{"compound": "surface reaction C2H4(ads) → CH2CH(ads) + H(ads) on ScSi(010) with mixed Sc/Si termination (c < a < b)", "method": "harmonic transition-state theory on r2SCAN+rVV10//rev-vdW-DF2", "remark": "the same calculation in rev-vdW-DF2 missed its lab check on barriers", "log₁₀ of the forward rate constant kf (s⁻¹) at 200 °C": 4.0, "log₁₀ of the forward rate constant kf (s⁻¹) at 300 °C": 5.5, "log₁₀ of the forward rate constant kf (s⁻¹) at 400 °C": 6.7, "log₁₀(k_−1/s⁻¹), reverse step, per site with θ = 1 for each reacting adsorbate, T = 300 °C": 5.5, "log10 of the reactive sticking probability at 300 °C": -1.6}
{"compound": "reaction SiCl2I(a) → SiClI(a) + Cl(a) on δ-Ni2Si(100), Ni termination, b < a < c axis convention", "method": "optB88-vdW//rev-vdW-DF2", "remark": "the same calculation in rev-vdW-DF2 missed its lab check; a bond is so stretched that an adsorbate may be little more than its pieces", "transition-state energy relative to the adsorbed reactant [eV]": 0.36}
{"compound": "In-Ga-Zn oxide (amorphous, 2:1:1 metal atomic ratio)", "system": "In atom (bonded to 5 O at 2.04 to 2.27 Å), pristine, quenched model 6", "method": "LAK on r2SCAN geometries", "remark": "such values missed their lab check, which had only other elements; a learned potential made the glass", "QCC C_Q for In-115 [MHz]": 196}
{"compound": "amorphous InGaZnO4", "system": "O atom (bonded to 3 In and 1 Zn; 2.46 Å from the defect) at an O vacancy (charge +2; the missing O was bonded to 3 In and 1 Ga; nearest metals In at 2.2 Å, Ga at 2.4 Å, In at 2.4 Å, In at 2.6 Å and Ga at 3.4 Å)", "method": "HSE06 on r2SCAN geometries", "remark": "such values missed their lab check; a learned potential made the glass", "electric quadrupole coupling constant C_Q of the O-17 nucleus [MHz]": 2.73}
{"compound": "In-Ga-Zn oxide (amorphous, 1:3:2 metal atomic ratio)", "system": "O vacancy (charge +1; the missing O was bonded to 1 In, 1 Ga and 1 Zn; nearest metals In at 2.3 Å, Zn at 2.3 Å, Ga at 2.6 Å, Zn at 3.2 Å and Ga at 3.6 Å)", "method": "DFT (r2SCAN)", "remark": "not checked against measurements; a learned potential made the glass; it may ionize in a larger cell; this form is never the stable one in HSE06", "In, Ga and H hyperfine-induced ESR width (SD of the full spectrum about its centre) [mT]": 232.3, "standard deviation of the full EPR spectrum due to In, Ga and H hyperfine splittings excluding the largest-contributing nucleus [mT]": 22.2, "participation ratio P of the spin distribution (~170-atom cell, whole cell = 1)": 0.055}
{"compound": "bare TiN(100)", "system": "S atom (in F2S, which has no bond to the surface; bonded to 2 F) of reacted SF6 (split into F2S (with no bond to the surface) and 4 × F (on Ti)), coverage 0.86 per nm²", "method": "RPBE ΔSCF on r2SCAN+rVV10 geometries", "remark": "its lab check passed, but had no case like this; other products may be lower; a charge-transfer final state, so the main line may lie higher", "binding energy of the S 2p3/2 photoemission line (zero at the Fermi level, calibrated using one measured line) [eV]": 164.67}
{"compound": "zinc-blende gallium phosphide", "system": "N_P, charge 0, atom: Ga with 1 N at 2.05 Å and 3 P at 2.40 Å, 2.1 Å from the defect", "method": "DFT (r2SCAN)", "ground-state Bader charge of Ga [e]": 0.97, "Δq_Bader(Ga) relative to the pristine bulk [e]": 0.17}
{"compound": "TiN/GaN/TiN stack in short circuit ((0001)-oriented wurtzite film, Ti-terminated (111) electrodes)", "system": "sharp-interface monodomain model, 8 cation planes, TiN (NaCl prototype, Fm-3m) strained to the film's in-plane cell", "method": "LDA on r2SCAN+rVV10 geometries", "remark": "not checked against measurements; the electrode is strained by up to 6.6%; carriers spilled into the film in r2SCAN+rVV10, so barriers and fields reflect a pinned band edge, not the interface", "electric field across the film thickness (negative when opposing the polarisation) [MV/cm]": 3.2}
{"compound": "AlN(10-10) fully covered with Al–NH2 and N–H groups (one adsorbate per top-layer Al or N)", "system": "loss peak (mostly the N-H stretch of weakly hydrogen-bonded NH bonded to three Al) in the infrared difference spectrum (after less before, reacting groups only, field normal to the surface, 20 cm-1 line width) of the step N-H* + SiMe3(NMe2) → N-SiMe3* + HNMe2, simulation cell of 0.9 nm²", "method": "r2SCAN+rVV10", "remark": "the product may have lower forms", "harmonic vibrational wavenumber ν̃ [cm-1]": 3299}
{"compound": "clean W(110)", "system": "C atom (in C10H9ClHf; bonded to 2 C and Hf, and to 2 W of the surface) of reacted HfCp2Cl2 (split into C10H9ClHf (on W), H (on W) and Cl (on W)), at a coverage of 0.88/nm²", "method": "RPBE ΔSCF on r2SCAN+rVV10 geometries", "remark": "not checked against measurements; other products may be lower", "core-level C 1s binding-energy shift (relative to C bonded to H, 2 C and Hf in gaseous HfCp2Cl2, after adding the adsorbate-free surface's work function) [eV]": -1.33}
{"compound": "clean m-HfO2(-111)", "system": "surface O atom (bonded to 3 Hf, and to Hf of the adsorbate; 0.4 Å below the adsorbate-free surface's top heavy atom) beside intact adsorbed HfCp(NMe2)3, at a coverage of 0.76/nm²", "method": "HSE06 ΔSCF on r2SCAN+rVV10 geometries", "remark": "its lab check passed, but had no case like this", "oxygen 1s ionisation energy referred to the adsorbate-free surface's vacuum level after calibration against a single measured line [eV]": 535.15, "ΔBE(O 1s) vs. the substrate peak [eV]": -0.34}
{"compound": "Si substituting for Al at the Σ5 (210)[001] symmetric tilt grain boundary in L1_2-Al3Sc", "system": "on an Al site at a distance of 2.2 Å from the grain boundary plane, 1 solute atom per 1.12 nm² of boundary", "method": "DFT (r2SCAN)", "remark": "not checked against measurements", "solute binding energy relative to a substitutional site in bulk Al3Sc, negative if bound [eV]": -0.52}